r²SCAN+rVV10 predicts that a substrate-free Hf₀.₅Zr₀.₅O₂ film 2 cation layers thick, cut parallel to the (100) plane of the monoclinic P21/c crystal (Hf and Zr alternating from plane to plane, clean and uncapped) (remark: not checked against measurements) has a cation layer 1 effective coordination number (layers numbered from the surface, mean of top and bottom) of 5.2.

r²SCAN+rVV10 predicts that the 5-cation-layer unsupported (110) slab of polar Pmn2_1 HfO₂ (indices based on a 3.4 × 5.1 × 3.8 Å unit cell, -3% in-plane biaxial strain, no adsorbates) (remark: not checked against measurements) has a cation layer 1 effective coordination number (layers numbered from the surface, mean of top and bottom) of 5.7, a cation layer 2 effective coordination number (layers numbered from the surface, mean of top and bottom) of 6.6 and a cation layer 3 effective coordination number (layers numbered from the surface, mean of top and bottom) of 6.5.

r²SCAN+rVV10 gives a free-standing (100) slab of antipolar orthorhombic (Pbca) ZrO₂ with 6 cation layers (hkl in the 10.1 × 5.3 × 5.1 Å cell setting, 1×2 surface supercell, pristine surfaces) (remark: not checked against measurements) a cation layer 1 effective coordination number (layers numbered from the surface, mean of top and bottom) of 5.4, a cation layer 2 effective coordination number (layers numbered from the surface, mean of top and bottom) of 6.8 and a cation layer 3 effective coordination number (layers numbered from the surface, mean of top and bottom) of 6.9.